Calculated properties

Formula  Symmetry  Case  Theory  Cell volume per atom [A^3/atom]
Hf₃S₂Se₃Te  P3m1  -1.6% biaxial strain in the (0001) plane  DFT (LDA)  22
Ge₇C  Amm2  -  DFT-HSE06  20